Computed values

Rh2Ta9S6 [P-62m] by r2SCAN → mean net atomic charge of Rh from Bader analysis -1.81 e, mean net atomic charge of Ta from Bader analysis 1.20 e, mean net atomic charge of S from Bader analysis -1.20 e
MgAg$_6$Ga$_2$ [#12] by r2SCAN → unscreened free-carrier plasma energy ħω_p 7.31 eV, lowest of the three principal unscreened plasma energies 7.05 eV, energy of the lowest plasmon mode 9.15 eV, negative of the ratio of the real to the imaginary part of the permittivity at 633 nm 1.1, opaque-surface solar absorptance α$_{sol}$ 21 %, T$_{vis}$ of a 10 nm film 28 %
La$_3$Nb$_2$N$_6$ [#139] by r2SCAN → 2p-projected electron count per N site in the occupied bands 4.0, N 2p-band center vs. E$_F$ (occupied states) -3.94 eV
YRhZn3 [P21/m] by r2SCAN → mean atomic volume 16.9 Å³ per atom
YTiIrO$_6$ [#15] by r2SCAN → elastic constant C$_{46}$ 19.8 GPa
YNi$_8$Si$_3$ [#15] by r2SCAN → ΔE$_f$ -0.56 eV/atom
LaAg2In [P63/mmc] by r2SCAN → color coordinate L* 76, a* value 2, b* (CIELAB color) 7, chroma in the CIE L*a*b* colour space 8
Ag6Zn6Ga [P6/mmm] by r2SCAN → product of resistivity and electron mean free path along the least favourable axis 15.3 ×10⁻¹⁶ Ω m²
spinel FeIn$_2$S$_4$ by r2SCAN → electron band mass 1.40 mₑ
Ra2NbMoO6 [Fm-3m] by r2SCAN+U → electron band mass 0.72 mₑ
BiCuCr$_2$O$_8$ [#119] by r2SCAN+U → E_above_hull 96 meV per atom, volumetric mass density 5.38 g/cm^3, ΔH$_f$ (incl. SOC) -1.386 eV/atom
HfCo2Cu [P4/mmm] by r2SCAN → d$_{NN}$(Co–Cu) 2.59 Å, d$_{NN}$(Hf–Co) 2.59 Å